crystal	method	valence offset (film less substrate) [eV]	conduction offset (film less substrate) [eV]
P4mm PbTiO3(100) on Fm-3m Na2O(111), fit 2	r2SCAN+rVV10 with HSE06 band edges	0.924	0.189